{"formula": "Ir2SrO6", "sg": "#162", "xc": "MACE-MPA-0 (machine-learned potential)", "bulk modulus [GPa]": 83}
{"formula": "RhLaTe", "sg": "#216", "xc": "DFT-PBEsol", "bulk modulus [GPa]": 98}
{"formula": "HgPdYGe2", "sg": "#119", "xc": "DFT-PBEsol", "bulk modulus [GPa]": 102}
{"formula": "Ti3V3C2N4", "sg": "P3m1", "xc": "DFT-PBEsol", "bulk modulus [GPa]": 311}
{"formula": "Ga3Al2Sb2As3", "sg": "#8", "xc": "DFT-PBEsol", "bulk modulus [GPa]": 62}
{"formula": "Sr4SeTe2S", "sg": "#65", "xc": "LDA+SOC", "bulk modulus [GPa]": 45}
{"formula": "Al3NPAs", "sg": "#44", "xc": "DFT-PBEsol", "bulk modulus [GPa]": 102}
{"formula": "Al2GaZnLa", "sg": "#44", "xc": "MACE-MPA-0 (machine-learned potential)", "bulk modulus [GPa]": 73}